Simulation summary

With rev-vdW-DF2, we obtain for the CH3CH(CH3)NH adsorbate on the Al/Ni-terminated NiAl(110) facet a shortest N–Al bond length between adsorbate and surface of 1.93 angstrom, a shortest N–Ni bond length between adsorbate and surface of 2.05 angstrom, a maximum C-C bond length within the adsorbate of 1.53 angstrom and an intra-adsorbate C–N bond length of 1.49 angstrom.